Calculated properties

otherwise clean Si(001)-2×1 with rebonded SB steps, reaction SiH2Cl* → SiHCl* + H* (decomposition of an adsorbed fragment; the group's H moves to a surface Si atom that is two bonds from its site, and its Si atom bonds to a surface Si atom that is bonded to its site) at two neighbouring rebonded atoms at a step's foot (Si-SiH2Cl and Si-Cl), 4.73 nm² cell
functional: r²SCAN+rVV10
remark: this method missed its lab check on barriers; a bare dimer is flat rather than buckled in some state; the steps were kept buckled, though a level form with spins is lower in some methods
activation barrier: 0.72 eV
reverse barrier: 1.40 eV
overall barrier (largest rise from any state to a later one): 0.72 eV

gas-phase reaction e + SiHF2 → SiHF + F⁺ + 2e
functional: B2GP-PLYP-D3(BJ)//ωB97X-D3(BJ)
remark: not checked against measurements
thermochemical threshold energy at 0 K: 22.61 eV

O vacancy in the vicinity of the a-InGaZn4O7/a-Al2O3 interface, 4.1 Å into the amorphous Al2O3 from interface 1, at a site bonded to 3 Al
functional: DFT-HSE06
remark: one site in one model
net spin moment (charge state +1): 1 μB
shortest distance across the vacancy, Al-Al (charge state +1): 3.04 Å
largest Hirshfeld spin of one atom, on Al (charge state +1): 0.40 μB

OH-terminated a-WO3 (4.1 OH/nm²) as a model for tungsten native oxide, reaction O-H* + Ru(EtCp)2 → O-Ru(EtCp)* + EtCpH (Ru(EtCp)2 = bis(ethylcyclopentadienyl)ruthenium) at a full inhibitor layer of (dimethylamino)trimethylsilane (bound by SiMe3(NMe2) + H* → SiC3H9* + C2H7N; 2.7 per nm²), 1.46 nm² cell, gas at 10 Pa
functional: transition-state theory on optB88-vdW//r²SCAN+rVV10
remark: not checked against measurements; a higher saddle may lie on the way; an unconfirmed saddle; one patch of a glass that a learned potential made; with estimated vibrations
Arrhenius activation energy of the reaction from the adsorbed state (250 °C): 3.33 eV
log10 of the rate constant of the reaction from the adsorbed state in s⁻¹ (250 °C): -18.9
log10 of the reverse rate constant in s⁻¹ (250 °C): 10.7
log10 of the reaction probability per collision (250 °C): -29.8

HfO2 (Pca21), interstitial H next to interstitial H, charge +1, spin 1/2, about C1 symmetry, nucleus: O with 1 H at 1.04 Å and 3 Hf at 2.11 to 2.32 Å, 1.04 Å from the atom with the most spin
functional: r²SCAN on HSE06 geometries
remark: this charge is never the stable one; the electron may be partly the host's own; in a test radical the isotropic part was over 25% off the all-electron value
isotropic ¹⁷O hyperfine coupling a: -111 MHz
axial ¹⁷O hyperfine coupling b (A∥ = a + 2b): -15.5 MHz

monoclinic ZrO2 (P2_1/c), C incorporated on the Zr sublattice (CZr), neutral, C relaxed off the site, like an interstitial beside a vacancy
functional: DFT-HSE06
distance from C to O (the 6th nearest O among the neighbors of C and of its starting site): 3.27 Å
stretching force constant between C and O (the 6th nearest O among the neighbors of C and of its starting site): -1.0 eV/Å²
distance from C to O (the 7th nearest O among the neighbors of C and of its starting site): 3.33 Å
stretching force constant between C and O (the 7th nearest O among the neighbors of C and of its starting site): -0.6 eV/Å²
distance from C to O (the 8th nearest O among the neighbors of C and of its starting site): 3.38 Å
stretching force constant between C and O (the 8th nearest O among the neighbors of C and of its starting site): -0.6 eV/Å²

the gas-phase reaction CH3NHCH2CH2N(CH3)CH3 → CH3NHCHCH2 + HN(CH3)2
functional: transition-state theory on ωB97M-V//PBE0-D3(BJ) with Lindemann falloff
remark: this method missed its lab check on main-group rates
log10 of the rate constant in s⁻¹ (300 °C, in 100 Pa of N2): -10.8

gas-phase dissociative ionization e⁻ + Ta(NEt)H3 → TaH3 + NEt⁺ (rearranged) + 2 e⁻
functional: r²SCAN-D4//ωB97X-D3(BJ)
remark: not checked against measurements
thermochemical threshold energy at 0 K: 13.28 eV